DFT results

cubic HfOS (space group P2<sub>1</sub>3, cubic), (001) plane strained biaxially by -0.75% | DFT-PBEsol | electron effective mass m* 0.86 m₀